rhombohedral C1 Ga1 Ti2 (#160), (11$\bar{2}$0) facet, 9.1 Å film by DFT-HSE06 => electron work function 2.82 eV
tetragonal Ba2 In1 O4 (#139), (001) facet, 19.8 Å film by DFT-PBEsol => electron work function 4.15 eV
P1 Te2 Y3, film, in (10$\bar{1}$0) orientation,, about 11 Å thick (on the ordered crystal's own axes), with Se for the outermost Te by HISS => electron work function 3.35 eV
monoclinic C2 N1 Y6 (#12), (010) facet, 7.1 Å film by DFT-r2SCAN => electron work function 2.92 eV
Mo2 Ni1 Ru1, film, in (100) orientation,, about 8 Å thick ({110} on the underlying tetragonal axes), with Ag for the outermost Ni by DFT-HSE06 => electron work function 4.39 eV
orthorhombic Rh6 Sc5 Zr1 (#65), (010) facet, 20.2 Å film by r²SCAN+rVV10 => electron work function 4.04 eV
Al2 Co1 Y1, film, in (001) orientation,, about 14 Å thick, with Ga for the outermost Al by HISS => electron work function 4.22 eV
Hf3NbCN2 (Imm2), (010) surface, 6.8 Å film by DFT-r2SCAN => electron work function 2.98 eV
tetragonal Cu1 In4 Ni1 (#123), (101) facet, 10.7 Å film by DFT-r2SCAN => electron work function 4.06 eV
monoclinic Au1 Nb4 (#12), (001) facet, 5.4 Å film by DFT (LDA) => electron work function 3.79 eV
orthorhombic Al1 Ga2 Sr1 (#62), (001) facet, 5.7 Å film by DFT-HSE06 (remark: doubtful) => electron work function 3.42 eV
orthorhombic B3 Hf2 (#63), (100) facet, 6.9 Å film by HSEsol => electron work function 4.65 eV
tetragonal As1 Rh2 Si1 Sr1 (#107), (100) facet, 4.1 Å film by DFT-PBEsol => electron work function 3.91 eV
MoIr2Co (I4/mmm), (100) surface, 5.7 Å film by r²SCAN+rVV10 => electron work function 5.04 eV
hexagonal Ca1 Mg6 Y2 (#191), (10$\bar{1}$0) facet, 15.6 Å film by DFT-HSE06 => electron work function 3.77 eV
rhombohedral Ca2 Ga2 Mg2 Sr1 (#166), (11$\bar{2}$0) facet, 9.7 Å film by DFT-PBEsol => electron work function 3.30 eV
Sr2CaGa2Ge2 (Immm), (010) surface, 9.2 Å film by r²SCAN+SOC => electron work function 3.36 eV
rhombohedral F6 Ir1 Li1 (#148), (10$\bar{1}$0) facet, 4.5 Å film by DFT (LDA) => electron work function 7.79 eV
Hf3TiIn (Cmcm), (001) surface, 4.4 Å film by DFT-PBEsol => electron work function 3.84 eV
tetragonal Al5 Mg1 Sc4 (#123), (110) facet, 4.5 Å film by DFT (LDA) => electron work function 3.56 eV
tetragonal Ge1 Ru3 Si2 (#123), (110) facet, 8.3 Å film by r²SCAN+rVV10 => electron work function 4.94 eV
trigonal In1 Sn2 Te3 (#164), (11$\bar{2}$0) facet, 4.4 Å film by DFT-r2SCAN => electron work function 4.14 eV
tetragonal Al1 La1 Pt1 Si2 (#107), (100) facet, 13.0 Å film by DFT-r2SCAN => electron work function 3.92 eV
monoclinic Ir2 Sn3 (#15), (010) facet, 12.0 Å film by DFT-r2SCAN => electron work function 4.27 eV